First-principles data

| Formula | Symmetry | Case | Method | Remark | Highest Γ-point phonon frequency [cm^-1] |
|---|---|---|---|---|---|
| alpha-Ti | P63/mmc | +2.4% biaxial strain in the (0001) plane, other dimensions held | GFN1-xTB (tight binding) | without LO-TO splitting | 292 |
| GeSi₅ | No. 10 | at a pressure of 3 GPa | DFT (LDA) | without LO-TO splitting | 529 |